Simulation summary

We ran GGA-PBEsol on a CaTiO3/CaHfO3 superlattice (perovskite structure, (110) orientation) (1 and 1 cation planes in turn, stress-free) (remark: not checked against measurements) and found that its total energy relative to the perovskite end members (0.5 CaTiO3 + 0.5 CaHfO3) is 74.8 meV per formula unit.